Calculated properties

formula  space group  case  theory  remark  mean distance to the nearest neighbour [Å]
monoclinic Sc2TaNbO8  P2, #3  m/n superlattice, m = 1, n = 1  LDA  doubtful  1.922
orthorhombic NaLiSb2Se4  Pmm2, #25  m/n superlattice, m = 1, n = 1  r²SCAN  doubtful: differences from other cells or methods may come from unequal k-meshes, smearings or other settings  2.787